First-principles data

hydrogen interstitial near the heterointerface of an amorphous Al2O3 film on amorphous SiO2, host a-SiO2, depth from interface 2: 4.3 Å, bonded neighbors: 1 O at q = +1, 1 Si at q = -1, Fermi level: VBM of a-Al2O3, reservoir: H2 molecules
functional: DFT (r2SCAN)
remark: one site in one model; its rebonding leaves an atom further out short of a bond; the H stays a proton, with its electrons on the stack's own atoms; not checked against measurements
formation energy of the 0 charge state: 2.01 eV